Calculated properties

rhombohedral LaAlO₃ (space group R3̄c, rhombohedral), vacancy-F pair (VAl–FO), net charge -2 e
functional: DFT (r2SCAN)
remark: such values missed their lab check, which had only other elements
ΔEB(La 3d) w.r.t. perfect bulk (initial-state approx., 1 atom, 2.7 Å from defect center): -0.03 eV
initial-state La 3d core-level binding energy shift relative to pristine bulk for an atom 2.8 Å from the defect center (3rd highest value among 3 inequivalent site types at that distance): -0.29 eV
lanthanum 3d initial-state chemical shift in binding energy, referenced to the perfect lattice, for the atom with the 2nd highest value among 3 distinct kinds lying 2.8 Å from the centre of the defect: -0.20 eV
initial-state La 3d BE shift vs. pristine bulk (one atom at 2.8 Å from the defect center, highest-valued of 3 distinct environments there): -0.13 eV
ΔEB(Al 2p) w.r.t. perfect bulk (initial-state approx., 1 atom, 2.9 Å from defect center): 0.07 eV
ΔEB(La 3d) w.r.t. perfect bulk (initial-state approx., 1 atom, 3.7 Å from defect center): -0.24 eV